DFT results

Within PW91, the (1 0 0) NbW surface in Cmmm, #65 (6.4 Å film) (remark: doubtful: it includes the strain energy of another functional's geometry) is found to have a surface energy σ of 3.38 J/m².
the (1 0 0) In₅P₂Sb₃ surface in Imm2, #44 (8.9 Å film) was studied in LDA (remark: doubtful: it includes the strain energy of another functional's geometry), where its surface energy σ equals 0.56 J/m².
Within PBEsol, the (0 1 0) Al₃NiRu₂ surface in Cmmm, #65 (18.5 Å film) is found to have a surface energy σ of 2.48 J/m².
Within PET-MAD-S 1.6 (machine-learned potential), the (112̄0) C₄NbSi₃ surface in R3m, #160 (7.8 Å film) is found to have a surface energy σ of 2.50 J/m².
the (1 0 0) rutile-type silica surface (4.2 Å film) was studied in PET-OMat-S (machine-learned potential), where its surface energy σ equals 0.94 J/m². Experiment gives SiO2 (phase not stated) a mean surface energy of 0.287 J/m² (surface free energy in vacuo).
Within MEAM (force field), the (1 0 0) CoNi₃ surface in I4/mmm, #139 (6.9 Å film) is found to have a surface energy σ of 1.94 J/m².
the (1 0 0) C₄CoSc₃ surface in Immm, #71 (8.5 Å film) was studied in PW91 (remark: doubtful: it includes the strain energy of another functional's geometry), where its surface energy σ equals 2.40 J/m².
Within MACE-MPA-0 (machine-learned potential), the (0 0 1) GdFeO3-type SRO surface (5.5 Å film) is found to have a surface energy σ of 1.07 J/m².
Within PBE, the (001) surface of WPt in Pmma (5.0 Å film) is found to have a surface energy σ of 2.07 J/m².
the (1 1 1) Co₃Mn surface in Pm3̄m, #221 (7.9 Å film) was studied in PET-OMat-S (machine-learned potential), where its surface energy σ equals 2.33 J/m².
the (1 0 0) hafnium titanate surface in Pmma, #51 (5.8 Å film) was studied in PBEsol, where its surface energy σ equals 0.94 J/m².
the (1 0 0) AlCu₃In₂O₆ surface in C2/m, #12 (5.1 Å film) was studied in MACE-MPA-0 (machine-learned potential), where its surface energy σ equals 1.32 J/m².
the (1 1 0) aluminum arsenide surface (12.2 Å film) was studied in PBE, where its surface energy σ equals 0.71 J/m².
Within PBEsol, the (1 0 0) CGe₂Si₃ surface in I4̄m2, #119 (3.6 Å film) is found to have a surface energy σ of 0.91 J/m².
the (0001) IrMn₃ surface in P6₃/mmc, #194 (4.0 Å film) was studied in WC (remark: doubtful: it includes the strain energy of another functional's geometry), where its surface energy σ equals 2.88 J/m².
the (112̄0) NiPtSi surface in P3m1, #156 (3.9 Å film) was studied in r2SCAN+rVV10 (remark: doubtful: it includes the strain energy of another functional's geometry), where its surface energy σ equals 2.08 J/m².
Within PBEsol, the (0 0 1) Cr₂Si₆W surface in C222, #21 (19.2 Å film) (remark: doubtful) is found to have a surface energy σ of 2.10 J/m².
Within MACE-MPA-0 (machine-learned potential), the (112̄0) CCaFKO₃ surface in P6̄m2, #187 (7.6 Å film) is found to have a surface energy σ of 0.49 J/m².
the (1 1 1) NaTh₃ surface in Pm3̄m, #221 (5.7 Å film) was studied in PBEsol, where its surface energy σ equals 0.91 J/m².
Within PBE, the (0 0 1) yttrium niobate surface in P2/c, #13 (5.3 Å film) (remark: doubtful: it includes the strain energy of another functional's geometry) is found to have a surface energy σ of 0.71 J/m².
the (1 0 0) copper indium diselenide surface in Pmn2₁, #31 (4.1 Å film) was studied in PBE+D3 (remark: doubtful: it includes the strain energy of another functional's geometry), where its surface energy σ equals 0.50 J/m².
the (0 1 0) TaTi surface in Cmmm, #65 (13.9 Å film) was studied in EAM (force field), where its surface energy σ equals 1.65 J/m².
the (1 1 0) CNV₂ surface in P4/mmm, #123 (6.2 Å film) was studied in PBEsol (remark: doubtful: it includes the strain energy of another functional's geometry), where its surface energy σ equals 1.55 J/m².
Within WC, the (110) surface of zinc-blende InP in F-43m (4.2 Å film) (remark: doubtful: it includes the strain energy of another functional's geometry) is found to have a surface energy σ of 0.56 J/m². When the (110) surface of InP (F-43m) is measured, the surface energy is 0.86 J/m² ((110) face, fracture surface energy).